DFT results

hybrid DFT (HSE06) predicts that the La_Ba defect (12-fold site) in Ba8Sr6Ir (space group R-3) (1 in 16) has a DOS within ~0.4 eV of EF of 1.064 states/eV per atom.
DFT (PBEsol) gives the Si_Nb^{0} defect in NbWGeSi3 (space group P4mm) (24-atom cell) a DOS within ~0.4 eV of EF of 0.324 states/eV per atom.